compound & case & method & remark & result \\
\hline
the reaction Ir(C2H4)(Cp)* → Ir(C2H4)* + (Cp)* on Al/Ir-terminated IrAl(110) & - & harmonic transition-state theory on optB88-vdW//rev-vdW-DF2 & the same calculation in rev-vdW-DF2 missed its lab check on barriers & log10 k$_{fwd}$ (s⁻¹) at 200 °C 5.0; log10 k$_{fwd}$ (s⁻¹) at 300 °C 6.4; log10 k$_{fwd}$ (s⁻¹) at 400 °C 7.4; log10 of the site-normalized backward rate constant in s⁻¹ at unit coverages, 300 °C 6.3 \\
CH$_2$NCH$_2$* dissociation to CH$_2$NCH* + H* on the NiSi(111) surface exposing both Ni and Si & - & harmonic transition-state theory on RPBE//rev-vdW-DF2 & - & log10 k$_{fwd}$ (s⁻¹) at 200 °C 1.3; log10 k$_{fwd}$ (s⁻¹) at 300 °C 3.4; log10 k$_{fwd}$ (s⁻¹) at 400 °C 4.9; log10 of the site-normalized backward rate constant in s⁻¹ at unit coverages, 300 °C 4.5 \\
reaction cymene* → cyclo[C(C(CH3)2)CHCHC(CH3)CHCH]* + H* on Ru(10-11) & cymene: p-cymene & harmonic transition-state theory on optB88-vdW//rev-vdW-DF2 & the same calculation in rev-vdW-DF2 missed its lab check on barriers & log10 k$_{fwd}$ (s⁻¹) at 200 °C 11.3; log10 k$_{fwd}$ (s⁻¹) at 300 °C 11.6; log10 k$_{fwd}$ (s⁻¹) at 400 °C 11.8; log10 of the site-normalized backward rate constant in s⁻¹ at unit coverages, 300 °C 6.5; base-10 logarithm of the reactive sticking coefficient at 300 °C 0.0 \\
the reaction HCN* → CN* + H* on Si/Ti-terminated Ti5Si3(0001) & - & harmonic transition-state theory on r2SCAN+rVV10//rev-vdW-DF2 & the same calculation in rev-vdW-DF2 missed its lab check on barriers; run without spin, with rev-vdW-DF2's change with spin added; the program warned about an electronic state & log10 k$_{fwd}$ (s⁻¹) at 200 °C -4.9; log10 k$_{fwd}$ (s⁻¹) at 300 °C -1.7; log10 k$_{fwd}$ (s⁻¹) at 400 °C 0.6; log10 of the site-normalized backward rate constant in s⁻¹ at unit coverages, 300 °C -3.9; base-10 logarithm of the reactive sticking coefficient at 300 °C 0.0 \\
decomposition of adsorbed Al(acac)I2 to adsorbed Al(acac)I plus one I adatom on the Al/Ni termination of NiAl(110) & acac: acetylacetonate & harmonic transition-state theory on optB88-vdW//rev-vdW-DF2 & the same calculation in rev-vdW-DF2 missed its lab check on barriers & log10 k$_{fwd}$ (s⁻¹) at 200 °C 10.2; log10 k$_{fwd}$ (s⁻¹) at 300 °C 10.6; log10 k$_{fwd}$ (s⁻¹) at 400 °C 10.9; log10 of the site-normalized backward rate constant in s⁻¹ at unit coverages, 300 °C -0.2; base-10 logarithm of the reactive sticking coefficient at 300 °C -0.7 \\
the reaction SiCl3N(C(CH3)(NCH3))(CH3)* → Me-amd* + SiCl3* on Ni-terminated δ-Ni2Si(100) (axes b < a < c) & Me-amd: N,N'-dimethylacetamidinate & harmonic transition-state theory on RPBE//rev-vdW-DF2 & a lower, chelated state may have been missed; DFT didn't follow the whole path; further bonds break past the saddle; the reactant is unbound in this method, so this means little & log10 k$_{fwd}$ (s⁻¹) at 200 °C 4.7; log10 k$_{fwd}$ (s⁻¹) at 300 °C 6.0; log10 k$_{fwd}$ (s⁻¹) at 400 °C 6.9 \\
reaction Rh(acac)(CO)2* → Rh(CH3C(O)CHC(CH2)O)(CO)2* + H* on Rh(111) precovered with 1.3 acac per nm² & 1.57 nm² cell, acac: acetylacetonate & harmonic transition-state theory on RPBE//rev-vdW-DF2 & may be too fast, as any rise to the separated fragments isn't counted & log10 k$_{fwd}$ (s⁻¹) at 200 °C 7.4; log10 k$_{fwd}$ (s⁻¹) at 300 °C 8.3; log10 k$_{fwd}$ (s⁻¹) at 400 °C 9.0; log10(s$_r$) at 300 °C, with s$_r$ the reactive sticking coefficient without blocking by the layer -10.0 \\
formation of TaF* and an adsorbed nitrogen atom from TaNF* on nitrogen-terminated ε-TaN(10-11) & - & harmonic transition-state theory on r2SCAN+rVV10//rev-vdW-DF2 & the same calculation in rev-vdW-DF2 missed its lab check on barriers; the saddle has no imaginary mode on a rigid slab & log10 k$_{fwd}$ (s⁻¹) at 200 °C -2.6; log10 k$_{fwd}$ (s⁻¹) at 300 °C 0.1; log10 k$_{fwd}$ (s⁻¹) at 400 °C 2.0; log10 of the site-normalized backward rate constant in s⁻¹ at unit coverages, 300 °C 8.5 \\
dissociation of adsorbed CH$_3$CH(CH$_2$)NC(CH$_3$)NCH(CH$_3$)CH$_3$ into CH$_3$CH(CH$_3$)NC(CH$_3$)NC(CH$_2$)CH$_3$* and H* on Al-terminated θ-CuAl$_2$(001) & - & harmonic transition-state theory on optB88-vdW//rev-vdW-DF2 & the same calculation in rev-vdW-DF2 missed its lab check on barriers & log10 k$_{fwd}$ (s⁻¹) at 200 °C 3.8; log10 k$_{fwd}$ (s⁻¹) at 300 °C 5.4; log10 k$_{fwd}$ (s⁻¹) at 400 °C 6.6; log10 of the site-normalized backward rate constant in s⁻¹ at unit coverages, 300 °C 6.9 \\
*CH$_3$NCH$_2$ → *CH$_3$NCH + *H over W(110) & - & harmonic transition-state theory on rev-vdW-DF2 & this method missed its lab check on barriers & log10 k$_{fwd}$ (s⁻¹) at 200 °C 11.2; log10 k$_{fwd}$ (s⁻¹) at 300 °C 11.6; log10 k$_{fwd}$ (s⁻¹) at 400 °C 11.9; log10 of the site-normalized backward rate constant in s⁻¹ at unit coverages, 300 °C 4.4; base-10 logarithm of the reactive sticking coefficient at 300 °C 0.0 \\
the reaction BOCH(CH2N(CH3)2)(CH3)* → dmap* + B* on Ni(111) & dmap: 1-dimethylamino-2-propoxide & harmonic transition-state theory on rev-vdW-DF2 & this method missed its lab check on barriers & log10 k$_{fwd}$ (s⁻¹) at 200 °C -11.8; log10 k$_{fwd}$ (s⁻¹) at 300 °C -7.5; log10 k$_{fwd}$ (s⁻¹) at 400 °C -4.5; log10 of the site-normalized backward rate constant in s⁻¹ at unit coverages, 300 °C 4.5 \\
elementary step CH$_2$OH* → CH$_2$* + OH* on TiN(100) with mixed N/Ti termination & - & harmonic transition-state theory on rev-vdW-DF2 & this method missed its lab check on barriers & log10 k$_{fwd}$ (s⁻¹) at 200 °C 5.9; log10 k$_{fwd}$ (s⁻¹) at 300 °C 7.3; log10 k$_{fwd}$ (s⁻¹) at 400 °C 8.2; log10 of the site-normalized backward rate constant in s⁻¹ at unit coverages, 300 °C 3.8 \\
SiH$_2$Br$_2$* → SiH$_2$Br* + Br* on the Si-terminated NbSi$_2$(10-12) surface & - & harmonic transition-state theory on optB88-vdW//rev-vdW-DF2 & the same calculation in rev-vdW-DF2 missed its lab check on barriers; it probably has a faster way to split & log10 k$_{fwd}$ (s⁻¹) at 200 °C 10.8; log10 k$_{fwd}$ (s⁻¹) at 300 °C 11.1; log10 k$_{fwd}$ (s⁻¹) at 400 °C 11.3; log10 of the site-normalized backward rate constant in s⁻¹ at unit coverages, 300 °C 4.5; base-10 logarithm of the reactive sticking coefficient at 300 °C 0.0 \\
the reaction SiBrCH3* → SiCH3* + Br* on Si-terminated hexagonal MoSi2(10-11) & - & harmonic transition-state theory on rev-vdW-DF2 & this method missed its lab check on barriers; the surface itself rearranges; no saddle, as the path falls straight to the products & log10 k$_{fwd}$ (s⁻¹) at 200 °C 12.1; log10 k$_{fwd}$ (s⁻¹) at 300 °C 12.1; log10 k$_{fwd}$ (s⁻¹) at 400 °C 12.1; log10 of the site-normalized backward rate constant in s⁻¹ at unit coverages, 300 °C 7.2 \\
dissociation of adsorbed HF into adsorbed F and H on Co/Si-terminated CoSi(100) & - & harmonic transition-state theory on rev-vdW-DF2 & this method missed its lab check on barriers & log10 k$_{fwd}$ (s⁻¹) at 200 °C 8.3; log10 k$_{fwd}$ (s⁻¹) at 300 °C 8.8; log10 k$_{fwd}$ (s⁻¹) at 400 °C 9.3; log10 of the site-normalized backward rate constant in s⁻¹ at unit coverages, 300 °C 0.1; base-10 logarithm of the reactive sticking coefficient at 300 °C -3.1 \\
loss of the CH$_3$CH(CH$_3$)NCHCNCH(CH$_3$)CH$_3$ ligand from Ni(CH$_3$CH(CH$_3$)NCHCNCH(CH$_3$)CH$_3$)* to give Ni* + CH$_3$CH(CH$_3$)NCHCNCH(CH$_3$)CH$_3$* on the Si termination of NiSi$_2$(111) & - & harmonic transition-state theory on r2SCAN+rVV10//rev-vdW-DF2 & the same calculation in rev-vdW-DF2 missed its lab check on barriers; no saddle, as the path falls straight to the products & log10 k$_{fwd}$ (s⁻¹) at 200 °C 7.5; log10 k$_{fwd}$ (s⁻¹) at 300 °C 8.3; log10 k$_{fwd}$ (s⁻¹) at 400 °C 8.8; log10 of the site-normalized backward rate constant in s⁻¹ at unit coverages, 300 °C 5.3 \\
C–C scission C2(a) → 2 C(a) on the Pt(111) slab & - & harmonic transition-state theory on r2SCAN+rVV10//rev-vdW-DF2 & the same calculation in rev-vdW-DF2 missed its lab check on barriers; no saddle, as the path falls straight to the products & log10 k$_{fwd}$ (s⁻¹) at 200 °C 12.4; log10 k$_{fwd}$ (s⁻¹) at 300 °C 12.4; log10 k$_{fwd}$ (s⁻¹) at 400 °C 12.4; log10 of the site-normalized backward rate constant in s⁻¹ at unit coverages, 300 °C 0.3 \\
SiClCH3* ⟶ SiCH3* + Cl* at the Si-terminated (011) facet of RhSi (MnP structure type, lattice constants b < a < c) & - & harmonic transition-state theory on r2SCAN+rVV10//rev-vdW-DF2 & the same calculation in rev-vdW-DF2 missed its lab check on barriers & log10 k$_{fwd}$ (s⁻¹) at 200 °C 10.3; log10 k$_{fwd}$ (s⁻¹) at 300 °C 10.8; log10 k$_{fwd}$ (s⁻¹) at 400 °C 11.1; log10 of the site-normalized backward rate constant in s⁻¹ at unit coverages, 300 °C 9.9 \\
reaction Ru(chd)(CO)3* → Ru(cyclo[CH2CHCHCHCHCH])(CO)3* + H* on Ru/Si-terminated CsCl-type RuSi(110) & chd: 1,3-cyclohexadiene & harmonic transition-state theory on optB88-vdW//rev-vdW-DF2 & the same calculation in rev-vdW-DF2 missed its lab check on barriers; the barrier may be too low, as DFT didn't follow the whole path & log10 k$_{fwd}$ (s⁻¹) at 200 °C 4.5; log10 k$_{fwd}$ (s⁻¹) at 300 °C 6.1; log10 k$_{fwd}$ (s⁻¹) at 400 °C 7.2; log10 of the site-normalized backward rate constant in s⁻¹ at unit coverages, 300 °C -1.9; base-10 logarithm of the reactive sticking coefficient at 300 °C -5.3 \\
reaction Sc(cyclo[CCHCHCHCH])* → Sc* + cyclo[CCHCHCHCH]* on Al/Sc-terminated Al3Sc(111) precovered with 13.8 Al per nm² & 1.16 nm² of surface per periodic cell & harmonic transition-state theory on rev-vdW-DF2 & this method missed its lab check on clean surfaces' barriers; the surface itself rearranges; DFT didn't follow the whole path & log10 k$_{fwd}$ (s⁻¹) at 200 °C -12.3; log10 k$_{fwd}$ (s⁻¹) at 300 °C -7.9; log10 k$_{fwd}$ (s⁻¹) at 400 °C -4.7 \\
*CH$_3$O → *HCHO + *H over Ir(211) & - & harmonic transition-state theory on r2SCAN+rVV10//rev-vdW-DF2 & the same calculation in rev-vdW-DF2 missed its lab check on barriers & log10 k$_{fwd}$ (s⁻¹) at 200 °C 9.7; log10 k$_{fwd}$ (s⁻¹) at 300 °C 10.3; log10 k$_{fwd}$ (s⁻¹) at 400 °C 10.6; log10 of the site-normalized backward rate constant in s⁻¹ at unit coverages, 300 °C 4.4 \\
splitting of surface-bound SiH$_3$SiH$_2$SiH$_2$ into surface-bound SiH$_3$SiH$_2$ and SiH$_2$ on the Si-terminated (210) face of TiSi (b shortest, a longest) & - & harmonic transition-state theory on optB88-vdW//rev-vdW-DF2 & the same calculation in rev-vdW-DF2 missed its lab check on barriers; an adsorbate has partly split & log10 k$_{fwd}$ (s⁻¹) at 200 °C 5.9; log10 k$_{fwd}$ (s⁻¹) at 300 °C 7.3; log10 k$_{fwd}$ (s⁻¹) at 400 °C 8.2 \\
surface step MoO$_2$Cl$_2$* + H* → MoO$_2$Cl* + HCl* on the (321) face of molybdenum & - & harmonic transition-state theory on r2SCAN+rVV10//rev-vdW-DF2 & the same calculation in rev-vdW-DF2 missed its lab check on barriers; probably too high; only an estimate, as no saddle converged & 200 °C forward rate constant per site at unit coverages, log10(k/s⁻¹) -14.5; 300 °C forward rate constant per site at unit coverages, log10(k/s⁻¹) -9.3; 400 °C forward rate constant per site at unit coverages, log10(k/s⁻¹) -5.6; log10 of the site-normalized backward rate constant in s⁻¹ at unit coverages, 300 °C 10.1 \\
SiClI$_2$* dissociation to SiI$_2$* + Cl* on the CoSi$_2$(110) surface exposing both Co and Si & - & harmonic transition-state theory on rev-vdW-DF2 & this method missed its lab check on barriers & log10 k$_{fwd}$ (s⁻¹) at 200 °C 8.3; log10 k$_{fwd}$ (s⁻¹) at 300 °C 9.0; log10 k$_{fwd}$ (s⁻¹) at 400 °C 9.6 \\